Computed values

Calculations on In$_4$N$_3$As (Pmm2) with optB88-vdW yield a volume of 19.1 Å³/atom.

Calculations on CsRbGaInO4 (P2/m) with DFT (PBEsol) yield an isotropic aggregate V$_S$ of 2.595 km s⁻¹ and an elastic-constant Debye temperature T$_D$ of 350.8 K.

With HSE06+D3(BJ), we obtain for Sn$_2$TiS$_5$Se (P3m1) a volume of 20.9 Å³/atom.

Calculations on Zn$_2$CuAg (I4/mmm) with r2SCAN-L yield a volume of 14.4 Å³/atom.

With r2SCAN meta-GGA, we obtain for ordered Mg$_{0.2}$Zn$_{0.8}$O (I$\bar{4}$m2) a ΔH$_f$ of -1.87 eV per atom.

With DFT (PBEsol), we obtain for ordered Mg$_{0.75}$Zn$_{0.25}$Se (P$\bar{4}$3m) (remark: without LO-TO splitting) a highest phonon wavenumber at q = 0 (without LO–TO splitting) of 305 cm⁻¹.

Calculations on CaPtO3 (Cmcm) with PET-OMAD-S (machine-learned potential) yield a G$_H$ of 72.82 GPa, a Young's modulus E in the Hill approximation of 189.4 GPa, a Poisson's ratio (Hill) of 0.300, a longitudinal acoustic velocity (polycrystalline average) of 5.536 km s⁻¹, an isotropic aggregate V$_S$ of 2.957 km s⁻¹ and an elastic-constant Debye temperature T$_D$ of 438.3 K.

With PET-OMAD-S (machine-learned potential), we obtain for half-Heusler PbPtZr a G$_H$ of 55.37 GPa, a Young's modulus E in the Hill approximation of 145.5 GPa, an elastic tensor component C$_{11}$ of 191.2 GPa, an elastic tensor component C$_{12}$ of 99.53 GPa, an elastic tensor component C$_{44}$ of 62.83 GPa and a Poisson's ratio (Hill) of 0.314.

With BEEF-vdW, we obtain for Y2Si2Se7 (C2/m) a ΔH$_f$ of -0.89 eV per atom.

Calculations on ordered Mg$_{0.4}$Cd$_{0.6}$Se$_{0.6}$Te$_{0.4}$ (R3m) with DFT (PBEsol) yield a lowest ω$_{opt}$(Γ) (< 0 if imaginary) of 22.05 cm⁻¹.

With r2SCAN-L, we obtain for ordered Mg$_{0.5}$Hg$_{0.5}$S (Pmn2$_1$) a volume of 22.4 Å³/atom.

With r2SCAN meta-GGA, we obtain for Al$_5$N$_2$As$_3$ (Imm2) (on the lattice of Ga5N2As3) a DOS within ~0.2 eV of E$_F$ of 0.036 states/eV per atom.

Calculations on Al$_5$Ru (P$\bar{6}$2m) with HSE06 hybrid DFT yield a bulk modulus K of 133 GPa.

Calculations on Ag$_2$CuSr$_3$As$_3$ (R32) (at 2 GPa) with PET-OMat-S (machine-learned potential) (remark: without LO-TO splitting) yield a highest phonon wavenumber at q = 0 (without LO–TO splitting) of 223 cm⁻¹.

Calculations on KHfF5 (Immm) with DFT (PBEsol) yield a bulk modulus K of 31 GPa.

With r2SCAN meta-GGA, we obtain for ordered MgHfAs$_{1.5}$P$_{0.5}$ (Pm) a ρ$_{calc}$ of 6.843 g/cm^3, an average nearest-neighbor distance of 2.688 Å, a cell length a of 6.613 Å, a b of 3.816 Å, a c of 6.729 Å and a conventional-cell β of 109.1 deg.